{"formula": "Ge migration along O-Ge-O (Ge replacing Si⁴⁺) at the Si(001)/SiO2 interface under +1.0% strain (model A, around site 1, Si-O-Si angles 118° and 132°)", "xc": "PET-MAD (a learned potential)", "form. energy w.r.t. the atom in c-Si [eV]": 3.04, "reaction energy of the hop [eV]": -0.626}
{"formula": "silicon atom hop along the Si⁰–Si¹⁺–O path in model A of the Si(111)–SiO2 interface (entry 34, with Si–Si length 2.35 Å and Si–O–Si bond angle 139°)", "xc": "PET-MAD (a learned potential)", "form. energy w.r.t. the atom in c-Si [eV]": 4.10, "reaction energy of the hop [eV]": -0.961}
{"formula": "Si hopping along Si⁰-Si²⁺-NH(for O) at a rough Si(001)/SiO2 interface (entry 27: Si-Si 2.45 Å, Si-O-Si 142°) at +1.7% strain", "xc": "HSE06 hybrid DFT", "form. energy w.r.t. the atom in c-Si [eV]": 3.07, "reaction energy of the hop [eV]": -0.594}
{"formula": "P migration along O-Si⁴⁺-O at the Si(110)/SiO2 interface (model C, around site 28, Si-O-Si angles 142° and 130°)", "xc": "PET-MAD (a learned potential)", "form. energy w.r.t. the atom in c-Si [eV]": 5.32, "reaction energy of the hop [eV]": -1.25}
{"formula": "O-Si(4+)-CH2 jump of S in amorphous SiO2 model E (O replaced by CH2, around 31, θ(Si-O-Si) = 120° and 120°)", "xc": "r2SCAN (VASP, on a learned potential's structure)", "form. energy w.r.t. the atom in c-Si [eV]": 0.904, "migration energy [eV]": 1.22}
{"formula": "C hopping along Si⁰-Ge(for Si¹⁺)-O at a Si(110)/SiO2 interface, model D (entry 35: Si-Si 2.38 Å, Si-O-Si 140°)", "xc": "HSE06 (CP2K, on a learned potential's structure)", "form. energy w.r.t. the atom in c-Si [eV]": 1.02, "migration energy [eV]": 2.40}
{"formula": "Si hopping along Si⁰-Ge(for Si²⁺)-O at a Si(110)/SiO2 interface, model D (entry 25: Si-Si 2.35 Å, Si-O-Si 134°)", "xc": "HSE06 hybrid DFT", "form. energy w.r.t. the atom in c-Si [eV]": 2.68, "reaction energy of the hop [eV]": -0.0694}
{"formula": "Pb migration along the Si⁰-Si¹⁺-O path at the Si(110)/SiO2 interface (model C, entry 45: Si-Si bond length 2.39 Å, Si-O-Si bond angle 141°) under a strain of +3.2%", "xc": "PET-MAD (a learned potential)", "form. energy w.r.t. the atom in c-Si [eV]": 2.40, "reaction energy of the hop [eV]": -1.70}
{"formula": "C migration path Sn(on Si0)-Si3+-O (SiO2/Si(110) interface, model G, entry #7, Si-Si = 2.42 Å, Si-O-Si = 128 deg, strain ε = -4.0%)", "xc": "PET-MAD (a learned potential)", "form. energy w.r.t. the atom in c-Si [eV]": 1.29, "reaction energy of the hop [eV]": 2.62}
{"formula": "silicon migration across the C–O–Si⁴⁺ bridge (no. 5, carbon in place of Si³⁺, Si–O–Si = 134°) in model A of the (001) silicon/SiO2 interface strained by -4.0%", "xc": "PET-MAD (a learned potential)", "form. energy w.r.t. the atom in c-Si [eV]": 2.13, "reaction energy of the hop [eV]": 1.70}
{"formula": "arsenic diffusion via O-Si⁴⁺-O around site 27 in thick SiO2/Si(001) interface model F strained by +4.0% (Si-O-Si bond angles of 159° and 179°)", "xc": "HSE06 hybrid DFT", "form. energy w.r.t. the atom in c-Si [eV]": 3.18, "reaction energy of the hop [eV]": -1.29}
{"formula": "N migration along the Si⁰-Si³⁺-O path at a rough Si(001)/SiO2 interface (entry 19, Si-Si bond length 2.35 Å, Si-O-Si angle 140°)", "xc": "PET-MAD (a learned potential)", "form. energy w.r.t. the atom in c-Si [eV]": -1.69, "migration energy [eV]": 4.31}
{"formula": "Xe hopping along O-Si⁴⁺-O at a Si(111)/SiO2 interface, model A (around 5: Si-O-Si 124° and 117°) at -2.4% strain", "xc": "PET-MAD (a learned potential)", "form. energy w.r.t. the atom in c-Si [eV]": -7.11, "reaction energy of the hop [eV]": 0.0916}
{"formula": "N hopping along Ge(for Si⁰)-Ge(for Si³⁺)-S(for O) at a rough Si(001)/SiO2 interface (entry 19: Si-Si 2.35 Å, Si-O-Si 140°)", "xc": "HSE06 hybrid DFT", "form. energy w.r.t. the atom in c-Si [eV]": -0.22, "migration energy [eV]": 2.12}
{"formula": "O–Si⁴⁺–O migration pathway of boron around site 6 at the interface between Si(111) and SiO2 (model A, Si–O–Si angles of 130° and 120°)", "xc": "PET-MAD (a learned potential)", "form. energy w.r.t. the atom in c-Si [eV]": 2.71, "reaction energy of the hop [eV]": 0.194}
{"formula": "Rb atom diffusing along Si⁰–Si²⁺–O at the interface of SiO2 with (001)-oriented Si (model A, entry no. 12, Si–Si length 2.33 Å, Si–O–Si angle 138°)", "xc": "HSE06 (VASP, on relaxed structures)", "form. energy w.r.t. the atom in c-Si [eV]": -3.36, "migration energy [eV]": 0.0708}
{"formula": "Be hopping along O-Ge(for Si⁴⁺)-O in amorphous SiO2, model E (around 141: Si-O-Si 164° and 120°)", "xc": "HSE06 hybrid DFT", "form. energy w.r.t. the atom in c-Si [eV]": -1.04, "migration energy [eV]": 0.937}
{"formula": "Sb migration along the O-Si⁴⁺-O path at the Si(111)/SiO2 interface (model D, around site 24, Si-O-Si angles 145° and 134°)", "xc": "PET-MAD (a learned potential)", "form. energy w.r.t. the atom in c-Si [eV]": 3.81, "reaction energy of the hop [eV]": 1.37}
{"formula": "Ge migration along Si³⁺–CH2–Ge (CH2 substituting for O and Ge for Si⁴⁺) in model C of the Si(110)/SiO2 interface under -6.0% strain (crossing 3, Si–O–Si angle 130°)", "xc": "PET-MAD (a learned potential)", "form. energy w.r.t. the atom in c-Si [eV]": 3.96, "reaction energy of the hop [eV]": -0.727}
{"formula": "Ge migration along O-Si⁴⁺-Se (Se substituting for O) at the Si(110)/SiO2 interface (model D, site 12, Si-O-Si angles 128° and 127°)", "xc": "r2SCAN (CP2K, relaxed, arrangements: 3)", "form. energy w.r.t. the atom in c-Si [eV]": 3.53, "reaction energy of the hop [eV]": -0.587}
{"formula": "Tl migration along O-Si⁴⁺-O at the Si(110)/SiO2 interface under -1.2% strain (model A, around site 17, Si-O-Si angles 135° and 117°)", "xc": "PET-MAD (a learned potential)", "form. energy w.r.t. the atom in c-Si [eV]": -2.02, "reaction energy of the hop [eV]": 6.78}
{"formula": "one Si atom moving from O to O past Sn (in place of Si⁴⁺) at the interface between (110) silicon and SiO2 (model A, Si-O-Si angles of 129° and 153° around site 8) under a strain of -0.1%", "xc": "PET-MAD (a learned potential)", "form. energy w.r.t. the atom in c-Si [eV]": 1.77, "reaction energy of the hop [eV]": 1.05}
{"formula": "interfacial O in strained Si(110)/SiO2 (ε = +1.0%, hop path Si⁰→Si³⁺→O, model H, entry #52: r(Si–Si) = 2.31 Å, θ(Si–O–Si) = 146°)", "xc": "r2SCAN (CP2K, relaxed)", "form. energy w.r.t. the atom in c-Si [eV]": -1.26, "reaction energy of the hop [eV]": 5.18}
{"formula": "C atom moving along the interfacial Si(II)–O–Si(IV) linkage (across 26, 159° Si–O–Si angle) in Si(001)/SiO2 with interface roughness", "xc": "r2SCAN (CP2K, relaxed)", "form. energy w.r.t. the atom in c-Si [eV]": 3.70, "reaction energy of the hop [eV]": 0.417, "migration energy [eV]": 0.417}
{"formula": "S jump in a-SiO2 (model C, path O–Si⁴⁺–O, site 130, θ(Si–O–Si) = 155°, 129°)", "xc": "PET-MAD (a learned potential)", "form. energy w.r.t. the atom in c-Si [eV]": 1.88, "reaction energy of the hop [eV]": 0.743}
{"formula": "Ge hopping along O-Sn(for Si⁴⁺)-O at a rough Si(001)/SiO2 interface (around 13: Si-O-Si 132° and 121°)", "xc": "PET-MAD (a learned potential)", "form. energy w.r.t. the atom in c-Si [eV]": 0.833, "reaction energy of the hop [eV]": 0.758}
{"formula": "Bi jump along the O-Si⁴⁺-O unit at site 5, with Si-O-Si bond angles of 125° and 134°, in SiO2/Si(001) interface model B at an applied strain of +0.4%", "xc": "PET-MAD (a learned potential)", "form. energy w.r.t. the atom in c-Si [eV]": 4.34, "migration energy [eV]": 1.15}
{"formula": "Na atom diffusing along Si⁰–Si²⁺–O at the interface of SiO2 with (001)-oriented Si (model A, entry no. 10, Si–Si length 2.37 Å, Si–O–Si angle 138°)", "xc": "HSE06 hybrid DFT", "form. energy w.r.t. the atom in c-Si [eV]": -0.777, "reaction energy of the hop [eV]": -1.98, "migration energy [eV]": 0.33}
{"formula": "H hopping along P(for O)-Si⁴⁺-O in amorphous SiO2, model E (around 31: Si-O-Si 120° and 120°)", "xc": "PET-MAD (a learned potential)", "form. energy w.r.t. the atom in c-Si [eV]": -2.49, "migration energy [eV]": 2.11}
{"formula": "Be hopping along Si⁰-Si¹⁺-O at a Si(111)/SiO2 interface, model E (entry 21: Si-Si 2.38 Å, Si-O-Si 127°) at -1.5% strain", "xc": "PET-MAD (a learned potential)", "form. energy w.r.t. the atom in c-Si [eV]": 0.606, "migration energy [eV]": 0.0337}
{"formula": "N migrating along C-O-Si⁴⁺ (C substituting for Si⁴⁺) in amorphous SiO2 (model A, across 1, Si-O-Si bond angle 119°)", "xc": "HSE06 hybrid DFT", "form. energy w.r.t. the atom in c-Si [eV]": 1.47, "reaction energy of the hop [eV]": 0.804, "migration energy [eV]": 2.43}
{"formula": "O–Pb–O migration pathway of sodium around site 17 in Pb-doped amorphous SiO2 (Pb in place of Si⁴⁺, model D, Si–O–Si angles of 116° and 177°)", "xc": "r2SCAN (CP2K, relaxed)", "form. energy w.r.t. the atom in c-Si [eV]": -5.44, "reaction energy of the hop [eV]": 0.231}